DFT results

According to RPBE, ZnO in P6$_3$mc (wurtzite structure, under a constant hydrostatic pressure of 4 GPa, in tension along [0001], other stresses relaxed, stress and strain counted from the hydrostatic state) (remark: not checked against measurements) has an ideal strength in tension (first peak of the true stress vs. strain curve) of 23.4 GPa and an engineering tensile strain at peak stress of 15.9 %.
According to RPBE, Rh$_2$Si in Pnma (Co2Si-type structure, axes b < a < c, in tension along [001], other stresses relaxed) (remark: the same calculation in r2SCAN missed its lab check) has an ideal strength in tension (first peak of the true stress vs. strain curve) of 9.83 GPa.
According to RPBE, Al$_3$Ta in I4/mmm (D022 structure, in tension along [100], other stresses relaxed) (remark: the same calculation in r2SCAN missed its lab check; in r2SCAN an instability sets in before the peak) has an ideal strength in tension (first peak of the true stress vs. strain curve) of 19.2 GPa.
According to PBEsol, AlAs in F-43m (under a constant hydrostatic pressure of 4 GPa, in tension along [100], other stresses relaxed, stress and strain counted from the hydrostatic state) (remark: not checked against measurements; in r2SCAN an instability sets in before the peak) has an ideal strength in tension (first peak of the true stress vs. strain curve) of 24.4 GPa and an engineering tensile strain at peak stress of 29 %.
At the RPBE level, W$_5$Si$_3$ in I4/mcm (W5Si3-type structure, in tension along [100], other stresses relaxed) (remark: the same calculation in r2SCAN missed its lab check) shows an ideal strength in tension (first peak of the true stress vs. strain curve) of 22.0 GPa.
According to RPBE, an ordered alloy with Ga on 1 of 16 W sites in W in Im-3m (neutral W15Ga cell of symmetry Pm-3m, in tension along [100], other stresses relaxed) (remark: not checked against measurements; earlier instabilities weren't tested) has an ideal strength in tension (first peak of the true stress vs. strain curve) of 21.9 GPa, an engineering tensile strain at peak stress of 12.5 % and a Δσ$_{ideal}$/σ$_{ideal}$(pure host) of -20.1 %.
At the RPBE level, CdTe in F$\bar{4}$3m (in tension along [221], other stresses relaxed) (remark: the same calculation in r2SCAN missed its lab check) shows an ideal strength in tension (first peak of the true stress vs. strain curve) of 4.09 GPa.
At the RPBE level, Rh in Fm$\bar{3}$m (in tension along [211], other stresses relaxed) (remark: the same calculation in r2SCAN missed its lab check; in r2SCAN an instability sets in before the peak) shows an ideal strength in tension (first peak of the true stress vs. strain curve) of 25.9 GPa.
At the PBEsol level, an ordered alloy with Li substituting for 1 of 16 Ru atoms in Ru in P6$_3$/mmc (neutral Ru15Li cell of symmetry P-6m2, in tension along [0001], other stresses relaxed) (remark: not checked against measurements; earlier instabilities weren't tested; the pure host has one before its peak) shows an ideal strength in tension (first peak of the true stress vs. strain curve) of 33.8 GPa, an engineering tensile strain at peak stress of 15 % and a Δσ$_{ideal}$/σ$_{ideal}$(pure host) of -29.0 %.
According to r2SCAN, HfC in Fm$\bar{3}$m (in tension along [110], other stresses relaxed) (remark: this method missed its lab check; in r2SCAN an instability sets in before the peak) has an ideal strength in tension (first peak of the true stress vs. strain curve) of 60.2 GPa and a σ$_{ideal}$/E of 0.131.
At the r2SCAN level, an ordered alloy with Mg on 1 of 16 Ge sites in Ge in Fd-3m (neutral Ge15Mg cell of symmetry F-43m, in tension along [111], other stresses relaxed) (remark: not checked against measurements; earlier instabilities weren't tested) shows an ideal strength in tension (first peak of the true stress vs. strain curve) of 11.6 GPa, an engineering tensile strain at peak stress of 17.5 % and a Δσ$_{ideal}$/σ$_{ideal}$(pure host) of -20.5 %.
At the RPBE level, interstitially dissolved B at the Σ5 (210)[001] symmetric tilt GB of fcc Cu (one B atom per 0.14 nm² of boundary, pulled along its normal at 0 K with the lateral lattice held, 30-site bicrystal 3.6 Å across at its narrowest with boundaries 12 Å apart) (remark: not checked against measurements; usually a few % past an instability) shows a peak normal stress σ$_{max}$ in an ab initio tensile test of 16.4 GPa.
At the r2SCAN level, AlV$_2$C in P6$_3$/mmc (MAX-phase structure, in tension along [10-10], other stresses relaxed) (remark: this method missed its lab check) shows an ideal strength in tension (first peak of the true stress vs. strain curve) of 31.6 GPa and a σ$_{ideal}$/E of 0.102.
At the PBEsol level, Pd2Si in P-62m (Fe2P-type structure, in tension along [10-10], other stresses relaxed) (remark: the same calculation in r2SCAN missed its lab check; in r2SCAN an instability sets in before the peak) shows an ideal strength in tension (first peak of the true stress vs. strain curve) of 18.7 GPa.